Computed values

LaPdPtGe2 (I-4m2) | HSE12 | computed Eg 0.00 eV
Ti3Ir2NiIn2Si (Amm2), Pm site ordering, fraction of unlike pairs = 55% | DFT-PBEsol | formation energy per atom -0.63 eV per atom
NaGaCr2O8 (C2/m) | DFT-r2SCAN | cell volume per atom 13.1 Å3/atom
GePbC (P-3m1) | SevenNet-l3i5 (machine-learned potential) (remark: doubtful: it includes the strain energy of another functional's geometry) | formation energy per atom 0.83 eV per atom
RbLaS2 (R-3m), lattice fixed to that of RbLaSe2 | DFT-PBEsol | computed Eg^dir 2.921 eV
β-brass (CuZn) (Pm-3m), +1.5% isotropic strain within the (111) plane | DFT-PBEsol | min. optical phonon freq. at Γ (imag. as negative) 194.1 cm^-1
WTiO4 (I41md), +0.8% isotropic strain within the (001) plane | MVS (remark: doubtful: the average over energy may be far from the value at the Fermi level itself, and can even change the other way) | near-Fermi-level density of states (DOS, window half-width ≈ 0.4 eV) 0.502 states/eV per atom
CrO3 (Pm-3m) | DFT-r2SCAN (remark: not the ground state) | total magnetic moment per atom 0.00 Bohr magnetons per atom
Pt3Rh2Al (Cmmm) | DFT-HSE06 | cell volume per atom 14.3 Å3/atom
Ba2SrBr6 (P-62m) | DFT-r2SCAN | incompressibility 33 GPa
ZnIn2GeN4 (I-42m) | DFT (LDA) | incompressibility 159 GPa
ZnGaSnBi3 (Imm2) | DFT-r2SCAN | near-Fermi-level density of states (DOS, window half-width ≈ 0.2 eV) 0.106 states/eV per atom
MgCd3O4 (Cmmm), ordered P2/m structure | N12 | energy per atom referenced to the Cmmm atomic arrangement 0.000 meV/atom
C4H5NO4Se (P-1), +2.4% axial strain in the [010] direction | rVV10 | distance from oxygen to the furthest atom in its first coordination sphere 1.635 Å
RbCdBiBr6 (P312) | DFT-PBEsol | formation energy per atom -1.16 eV per atom
TiNb5C3 (R3) | DFT-r2SCAN | cell volume per atom 13.9 Å3/atom
Ti3AuIn2 (P4/mmm), +3% isotropic strain within the (001) plane | DFT (LDA) | near-Fermi-level density of states (DOS, window half-width ≈ 0.2 eV) 0.961 states/eV per atom
GdMnTiSn2 (I-4m2) | MACE-MPA-0 (machine-learned potential) (remark: not the ground state) | stiffness matrix element C44 36.93 GPa | isotropic Poisson ratio (VRH) 0.323
CdH12TeO9 (R3) | DFT-HSE06 | cell volume per atom 9.8 Å3/atom
Ti6IrCo (I4/mmm) | DFT-r2SCAN | near-Fermi-level density of states (DOS, window half-width ≈ 0.2 eV) 1.048 states/eV per atom | spin polarisation in the vicinity of the Fermi level 0.58 % | largest on-site spin moment 1.450 μ_B
Y3SiN (Cmcm), +1% isotropic strain within the (001) plane | DFT-PBEsol | cell volume per atom 20.4 Å3/atom
Cu3BrI2 (Imm2) | PET-OMAD-S (machine-learned potential) | formation energy per atom -0.26 eV per atom
Co5Ge3 (Cmmm), +2.4% biaxial strain in the (010) plane | DFT-r2SCAN | computed Eg 0.00 eV
Ta2ZnC (R-3m) | DFT-HSE06 | cell volume per atom 14.3 Å3/atom
URuIn5 (P4/mmm) | MACE-MPA-0 (machine-learned potential) (remark: not the ground state) | incompressibility 84 GPa
SrCaSn2O6 (P4/mmm) | MACE-MPA-0 (machine-learned potential) (remark: without LO-TO splitting) | ω_max(Γ) 773 cm^-1
MgMo5Se8 (F-43m) | DFT-PBEsol | longitudinal sound velocity vl (polycrystalline) 4.734 km/s | transverse acoustic velocity vT in polycrystalline form 1.937 km/s | Debye temperature from elastic constants 236.3 K
InAl7N2P6 (Pmm2), +1.2% axial strain in the [010] direction | DFT (LDA) | computed Eg 0.00 eV
CoFe2Si (Fm-3m) | DFT-PBEsol | incompressibility 248 GPa
Pb2CdSnTe4 (R3m), pressure: 2 GPa | DFT-HSE06 | relative volume variation -3.958 %
BaYFeNiO5 (P4mm) | DFT-HSE06 (remark: doubtful: it includes the strain energy of another functional's geometry) | formation energy per atom -2.49 eV per atom
HfPtSe2Te2 (P-3m1) | DFT-HSE06 | computed Eg 0.00 eV